Computed values

Crystal & Space group & Case & Functional & Theoretical min. direct gap [eV] \\
\hline
InSc2AlN4 & P-4m2, No. 115 & +0.75% biaxial strain in the (001) plane & DFT (LDA) & 2.014 \\
SnSSe & - & two-dimensional structure, -0.8% biaxial strain in its plane & DFT-HSE06 & 2.226 \\